[DFT (PBEsol)] Au2Cd3 [R-3m]: DOS near E_F (about ±0.2 eV) = 0.295 states/eV per atom
[MVS] CoCu2In2 intermetallic [P3m1], at 16 GPa: DOS near E_F (about ±0.2 eV) = 0.632 states/eV per atom, maximum site-projected spin moment = 1.156 μ_B
[hybrid DFT (HSE06)] Ti2Pt intermetallic [I4/mmm]: DOS near E_F (about ±0.2 eV) = 0.426 states/eV per atom, mean magnitude of the group velocity on the Fermi surface = 6.591 10⁵ m/s, polycrystalline shear modulus in the Voigt-Reuss-Hill approximation = 78.39 GPa, Hill Young's modulus E_H = 205.4 GPa, c11 = 272.5 GPa, c12 = 143.6 GPa
[hybrid DFT (HSE06)] TaV3CN [Imm2], on the lattice of TaMo3CN: DOS near E_F (about ±0.2 eV) = 0.680 states/eV per atom
[MS0] PdTeSe [Pmn21]: DOS near E_F (about ±0.2 eV) = 0.502 states/eV per atom, energy difference ΔE with respect to the P3m1 phase = 80.49 meV/atom
[DFT (PBEsol)] ordered Be2Zr0.5Ti0.5 [Immm]: DOS near E_F (about ±0.2 eV) = 0.544 states/eV per atom, polycrystalline shear modulus in the Voigt-Reuss-Hill approximation = 101.4 GPa, Hill Young's modulus E_H = 239.1 GPa, Hill-averaged Poisson ratio = 0.179, longitudinal wave velocity of the polycrystalline aggregate = 8.096 km s⁻¹, polycrystalline transverse sound velocity = 5.061 km s⁻¹
[MS-B86bl] Sr6AsN [C2/m]: DOS near E_F (about ±0.2 eV) = 0.796 states/eV per atom
[DFT (PBEsol)] Sn6SiC [P3m1], +0.75% biaxial strain in the (0001) plane: DOS near E_F (about ±0.2 eV) = 0.311 states/eV per atom, strain energy = 0.926 meV/atom, direction-averaged in-plane stress σ_ip (positive for tension) = 0.697 GPa
[MS-B86bl] TiNi intermetallic [P4/nmm]: DOS near E_F (about ±0.2 eV) = 1.260 states/eV per atom, mean magnitude of the group velocity on the Fermi surface = 1.953 10⁵ m/s
[SCAN+rVV10] AgCu2Al intermetallic [Pmm2]: DOS near E_F (about ±0.2 eV) = 0.254 states/eV per atom, mean magnitude of the group velocity on the Fermi surface = 11.11 10⁵ m/s
[hybrid DFT (HSE06)] MoPt2 intermetallic [Immm], +1.6% biaxial strain in the (100) plane, other dimensions held: DOS near E_F (about ±0.2 eV) = 0.503 states/eV per atom, mean magnitude of the group velocity on the Fermi surface = 6.336 10⁵ m/s, strain energy = 16.75 meV/atom, direction-averaged in-plane stress σ_ip (positive for tension) = 10.76 GPa
[r²SCAN+SOC] ScHf2Pt3 [P4/mmm]: DOS near E_F (about ±0.2 eV) = 0.695 states/eV per atom
[LAK] PdAuIn4 intermetallic [P4/mmm]: DOS near E_F (about ±0.2 eV) = 0.308 states/eV per atom
[mTASK] WP2 [Cmc21], +1% biaxial strain in the (100) plane: DOS near E_F (about ±0.2 eV) = 0.147 states/eV per atom
[hybrid DFT (HSE06)] hexagonal NbB2, +1.6% biaxial strain in the (10-10) plane: DOS near E_F (about ±0.2 eV) = 0.292 states/eV per atom, mean magnitude of the group velocity on the Fermi surface = 9.647 10⁵ m/s, strain energy = 9.509 meV/atom, direction-averaged in-plane stress σ_ip (positive for tension) = 10.33 GPa
[hybrid DFT (HSE06)] zirconium tantalum nitride ZrTaN [P4/nmm]: DOS near E_F (about ±0.2 eV) = 0.329 states/eV per atom
[LDA+SOC] Ga [Cmcm], at 12 GPa: DOS near E_F (about ±0.2 eV) = 0.323 states/eV per atom
[DFT (r2SCAN)] Ni3Al2Bi intermetallic [P-6m2]: DOS near E_F (about ±0.2 eV) = 0.403 states/eV per atom
[rVV10] V2ZrS5Te [P3m1]: DOS near E_F (about ±0.2 eV) = 0.583 states/eV per atom, spin polarisation in the vicinity of the Fermi level = -36.64 %, polycrystalline shear modulus in the Voigt-Reuss-Hill approximation = 19.23 GPa, Hill Young's modulus E_H = 49.99 GPa, c11 = 124.4 GPa, c12 = 44.02 GPa
[r²SCAN+D3(BJ)] tantalum selenide Ta2Se [P4/nmm], +3% biaxial strain in the (001) plane, other dimensions held: DOS near E_F (about ±0.2 eV) = 0.532 states/eV per atom, strain energy = 37.64 meV/atom, direction-averaged in-plane stress σ_ip (positive for tension) = 10.21 GPa
[vdW-DF-C09] MgCdInBi [Pmmm], -0.8% uniaxial strain along [001]: DOS near E_F (about ±0.2 eV) = 0.414 states/eV per atom, mean magnitude of the group velocity on the Fermi surface = 9.384 10⁵ m/s
[DFT (PBEsol)] Ag6In intermetallic [C2/m]: DOS near E_F (about ±0.2 eV) = 0.278 states/eV per atom, polycrystalline shear modulus in the Voigt-Reuss-Hill approximation = 32.43 GPa, Hill Young's modulus E_H = 88.64 GPa, Hill-averaged Poisson ratio = 0.367, longitudinal wave velocity of the polycrystalline aggregate = 3.838 km s⁻¹, polycrystalline transverse sound velocity = 1.760 km s⁻¹
[HISS] HfNbZnC [P-3m1]: DOS near E_F (about ±0.2 eV) = 0.370 states/eV per atom
[DFT (r2SCAN)] nickel bismuth antimonide Ni6BiSb [Cmmm]: DOS near E_F (about ±0.2 eV) = 0.779 states/eV per atom